Computed values

Compound & System & Functional & Remark & Result \\
\hline
RhO$_{2}$/β-Ga$_{2}$O$_{3}$(001) contact & - & r2SCAN with HSE06 band edges & this method failed its lab check & electron barrier 2.44 eV; hole barrier 1.74 eV \\
ZnS(110) [F-43m] on SiC(110) [F-43m] & - & r2SCAN+rVV10 with HSE06 band edges & - & valence offset (film less substrate) -0.49 eV; conduction offset (film less substrate) 0.69 eV \\
Si→Al substitution at the CoSi$_{2}$/Si(111) interface (type B) & 0.65×10¹⁴ per cm² & r2SCAN & the contact is strongly strained; an idealized interface; this method failed its lab check & segregation energy (from the interior of Si) -1.47 eV; segregation energy (from the interior of CoSi2) -0.49 eV \\
Hf$_{2}$Si/Ga$_{2}$AsP(001) contact & - & r2SCAN with HSE06 band edges & this method failed its lab check & electron barrier 1.02 eV; hole barrier 0.79 eV \\
a-SiO$_{2}$/mostly crystalline HfO$_{2}$ interface with a 75/25 Sr/Nd mixed-oxide layer & - & r2SCAN & a learned potential made the glass & threshold shift -0.955 V; added thickness 2.565 Å; energy per cation from its crystalline oxide -0.937 eV \\
TiO$_{2}$(110) [P4$_{2}$/mnm] on AlN(10-10) [P6$_{3}$mc] & - & r2SCAN+rVV10 with HSE06 band edges & - & valence offset (film less substrate) -0.59 eV; conduction offset (film less substrate) -2.86 eV \\
MgAl$_{2}$O$_{4}$(110) [Fd-3m] on SnO$_{2}$(100) [P4$_{2}$/mnm] & - & r2SCAN+rVV10 with HSE06 band edges & - & valence offset (film less substrate) 0.68 eV; conduction offset (film less substrate) 5.10 eV \\
InSe(0001) [P6$_{3}$/mmc] covered by CdS(111)A [F-43m] & - & r2SCAN+rVV10 & - & work of separation 0.37 J/m²; shortest distance across 3.06 Å; interface dipole 0.42 eV \\
CoPt/SiGe(001) contact & - & r2SCAN with HSE06 band edges & this method failed its lab check & electron barrier 0.83 eV; hole barrier 0.20 eV \\
Cu$_{3}$Ge(001) [Pmmn]/MgGeO$_{3}$(110) [C2/c] & - & r2SCAN+rVV10 with HSE06 band edges & this method failed a lab check: a barrier's change between two metals on one substrate & electron barrier 0.37 eV; hole barrier 4.22 eV \\
SrSnO3/KNbO3 on BaTiO3(001) & - & a dielectric-dependent hybrid + SOC & this method failed a lab check: barrier for electrons & electron barrier from the first layer into the second -0.969 eV \\
Se(10-10) [P3$_{1}$21] covered by Hf(10-10) [P6$_{3}$/mmc] & - & r2SCAN+rVV10 & this method failed a lab check: work of separation & work of separation 4.83 J/m² \\
ZrSiO$_{4}$(110) [I4$_{1}$/amd] covered by RhSi(100) [P2$_{1}$3] & - & r2SCAN+rVV10 & - & shortest distance across 1.75 Å; interface dipole 0.27 eV \\
Ru(0001)/ZrO$_{2}$(110) (polar orthorhombic hafnia structure) interface & - & r2SCAN+rVV10 with HSE06 band edges & - & electron barrier 2.30 eV \\
Sc5Sn3 on AlGaAs2(001) & - & r2SCAN with HSE06 band edges & this method failed its lab check & electron barrier 0.72 eV; hole barrier 1.02 eV \\
TlBr(110) [Pm-3m] covered by Ca$_{3}$WO$_{6}$(010) [P2$_{1}$/c] & - & r2SCAN+rVV10 & - & work of separation 0.92 J/m²; shortest distance across 2.52 Å; interface dipole 0.38 eV \\
Cs$_{2}$HgO$_{2}$(110) [I4/mmm] covered by Co$_{2}$Si(001) [Pnma] & - & r2SCAN+rVV10 & this method failed a lab check: work of separation & work of separation 1.65 J/m² \\
N_Si at the TiSi(010)/Si(110) interface & 1.59×10¹⁴ per cm² & HSE06 & another sort of site lies lower; a nearly equal site gives another shift; an idealized interface; the same calculation in r2SCAN failed its lab check & electron barrier 0.85 eV; hole barrier 0.30 eV \\
RbGeI$_{3}$(100) [Pm-3m] covered by CoPt(001) [P4/mmm] & - & r2SCAN+rVV10 & this method failed a lab check: work of separation & work of separation 1.25 J/m² \\
BiTi$_{8}$O$_{7}$(010) [Cmmm] covered by V$_{2}$AlC(0001) [P6$_{3}$/mmc] & - & r2SCAN+rVV10 & - & work of separation 3.49 J/m²; shortest distance across 2.21 Å; contact potential 1.61 eV \\
CuI(110) [F-43m] on InGaAs$_{2}$(100) [P-4m2] [zincblende (110)] & - & r2SCAN+rVV10 with dielectric-dependent hybrid r2SCAN band edges & not checked against measurements & valence offset (film less substrate) -0.51 eV; conduction offset (film less substrate) 1.83 eV \\
CdCN$_{2}$(01-12) [R-3m] covered by PdTe(10-10) [P6$_{3}$/mmc] & - & r2SCAN+rVV10 & this method failed a lab check: work of separation & work of separation 0.37 J/m² \\
Ir(001)/LaInO$_{3}$(010) (orthorhombic perovskite structure) interface & - & r2SCAN+rVV10 & - & spacing 1.87 Å \\
Pmmn Cu3Sn(100) on Fd-3m SrPd2(111) & - & r2SCAN+rVV10 & - & work of separation 2.06 J/m²; shortest distance across 2.63 Å; contact potential 1.86 eV \\